Computed values

Compound	Space group	Functional	Density ρ [g/cc]	E_hull (compound itself excluded from the hull) [meV per atom]	Cohesion energy [eV atom⁻¹]
Li3U3Sb4	I-43d	DFT (r2SCAN)	8.45	222	3.65